Zr₂TeSe [Imma, No. 74] by vdW-DF3-opt1 → density of states within about 0.4 eV of the Fermi level 0.600 states/eV per atom, energy of mixing from ZrTe and ZrSe in the P4/nmm structure 29.57 meV/atom